| formula | symmetry | case | method | result |
|---|---|---|---|---|
| In5N2Sb3 | Imm2 | -1.6% uniaxial strain along [010] | r²SCAN | maximum distance from N to its first-shell neighbors 2.229 Å; strain averaged over the two transverse directions 0.858 % |
| Ta2W3C2N3 | Amm2 | -1.5% biaxial strain in the (010) plane | r²SCAN | maximum distance from N to its first-shell neighbors 2.210 Å; perpendicular strain ε⊥ along the (010) normal 0.816 % |
| triclinic C12H12N2Te2 | P-1 | under 8 GPa | r²SCAN+D3(BJ) | maximum distance from N to its first-shell neighbors 1.330 Å; relative volume change -23.99 % |
| triclinic C2H8ClN5O | P-1 | uniaxial strain ∥ [001]: -1.5% | r²SCAN+D3(BJ) | maximum distance from N to its first-shell neighbors 1.390 Å; strain averaged over the two transverse directions 0.574 % |
| orthorhombic CH3SiNO | Pnma | under 6 GPa | r²SCAN+D3(BJ) | maximum distance from N to its first-shell neighbors 1.188 Å; relative volume change -23.03 % |
| orthorhombic MgLa3N | Pmmm | - | r²SCAN | maximum distance from N to its first-shell neighbors 2.586 Å |
| triclinic C4N5S3 | P-1 | under 2 GPa | r²SCAN+D3(BJ) | maximum distance from N to its first-shell neighbors 1.623 Å; relative volume change -8.577 % |
| monoclinic C12H9NOS2 | P21/c | under 1 GPa | HSE06+D3 | maximum distance from N to its first-shell neighbors 1.438 Å; relative volume change -7.322 % |
| Sc2ZrTaN4 | P2/m | +0.75% uniaxial strain along [001] | r²SCAN | maximum distance from N to its first-shell neighbors 2.287 Å; strain averaged over the two transverse directions -0.177 % |
| C9H9NO2 | P-1 | +2.4% biaxial strain in the (001) plane | HSE06+D3 | maximum distance from N to its first-shell neighbors 1.024 Å; perpendicular strain ε⊥ along the (001) normal -1.989 % |
| orthorhombic KCNS | - | - | GGA-PBEsol | maximum distance from N to its first-shell neighbors 1.193 Å |
| orthorhombic Ti2NbN3 | Immm | (010) biaxial strain, ε = -1% | r²SCAN | maximum distance from N to its first-shell neighbors 2.182 Å; perpendicular strain ε⊥ along the (010) normal 0.394 % |